- α-cristobalite SiO2(101) terminated by 4.9 non-geminal single silanol groups per nm², reaction O-H* + Hf(MeCp)2Me(OMe) → O-Hf(MeCp)2Me* + MeOH (first ligand exchange), 1.63 nm² cell: r2SCAN+rVV10 (remark: not checked against measurements) reactant adsorption energy (negative if bound) -1.11 eV, overall reaction energy, from separated reactants to separated products -0.70 eV, best-site reaction energy including product desorption, from separated reactants to separated products (best of the sites found) -0.83 eV, E_rxn with the gaseous product still adsorbed, relative to the separated reactants -1.41 eV, energy needed to release the adsorbed product into the gas phase 0.71 eV
- otherwise hydrogen-terminated Si(001) 2x1 surface, reaction SiH2Cl2(g) → SiHCl2* + H* (dissociative adsorption) at the two atoms of one dimer (bare Si and bare Si), 2.36 nm² cell: RPBE//r2SCAN+rVV10 (remark: not checked against measurements) reactant adsorption energy (negative if bound) 0.15 eV, overall reaction energy, from the separated reactants to the product -1.70 eV